DFT results

Q: What does DFT (r2SCAN) give for Al at the Σ3 (111)[1-10] symmetric tilt grain boundary in fcc Ir (one solute atom per 0.77 nm²) (remark: only its sign was checked against measurements)?
A: The change in Griffith work of interfacial separation per solute atom (Rice-Wang, negative if embrittling), solute kept at the site where cleavage finds it is -0.18 eV and the solute-induced change in work of separation, without solute migration to a more stable surface site is -0.04 J m-2.